Computed values

magnesium cobaltite (MgCo2O4) in R3m / r2SCAN / proportion of the positive part of the thermal expansion coefficient α at 300 K cancelled by phonons with Grüneisen parameter γ < 0, from the r2SCAN functional: 1 % / r2SCAN full-QHA average linear CTE at 300 K: 6.7 10⁻⁶/K
Cd4Te3S in Pmm2 / r2SCAN+rVV10 / magnetic moment: 0.00 μB/atom
(01-2)-oriented CsW2(NO2)F14 surface in P-1 / r2SCAN+rVV10 / ionization energy: 8.70 eV
CuAlCr2Rh2S8 in Imm2 / HSE06 / calculated band-gap energy: 1.69 eV
caesium perrhenate (CsReO4) in F-43m / PBE0 / calculated band-gap energy: 7.01 eV
Ca3Sc4O8 in Cmcm, (113) surface / r2SCAN / surface energy σ: 1.15 J/m^2
ScTiN2 in I41/amd, spin-orbit: if heavy / r2SCAN / ω_ln: 35.8 meV / defect-free London length λ_L calculated with r2SCAN, including the spin-orbit correction if any: 45 nm / ξ_0 (clean limit, r2SCAN + any SOC correction): 107 nm / relative spread of the superconducting gap over the Fermi surface (r2SCAN, with any SOC correction): 54 % / λ × mean-squared phonon energy from r2SCAN (SOC correction included, if any): 1052 meV²
ZrPdPb in F-43m / r2SCAN / formation energy from the elements: -0.54 eV atom⁻¹
NaTaSe2 in P6_3/mmc, temperature: 300 / Boltzmann equation in PET-MAD, on a structure that the potential relaxed and DFT didn't / isotropic average of the lattice thermal conductivity κ_l at 300 K from MLP-based BTE calculations: 8.16 W/(m K) / largest principal value of the lattice thermal conductivity tensor at 300 K (machine learning interatomic potential, phonon BTE): 10.80 W/(m K) / Boltzmann-transport lattice thermal conductivity κ_l along the poorest-conducting direction at 300 K from a machine-learned force field: 2.88 W/(m K) / lattice thermal conductivity anisotropy ratio κ_max/κ_min at 300 K (BTE, machine-learned potential): 3.75 / isotopically pure mean κ_L at 300 K (MLIP, BTE): 8.32 W/(m K) / MLIP-BTE average phonon linewidth normalized by frequency at 300 K: 0.92 %
AgThNSe in P4/nmm / TASK / calculated min. direct gap minus E_g (TASK mGGA): 0.00 eV
Ag3Ge5As2P4 in I-42m / HSE06 / calculated smallest valence-to-conduction band separation at the same k-point: 0.95 eV
AgGa2SbS2 in Cmc2_1 / r2SCAN / bulk modulus: 57 GPa
Ag2MgF8 in P4/mcc / r2SCAN / formation energy from the elements: -1.87 eV atom⁻¹
La4O4Se3 in Amm2 / r2SCAN+rVV10 / bulk modulus: 84 GPa
Hf2NbC3 in P-3m1 / r2SCAN / cell volume per atom: 12.0 A^3/atom
Tl4BaSe7 in P4/mbm / r2SCAN+rVV10 / cell volume per atom: 27.6 A^3/atom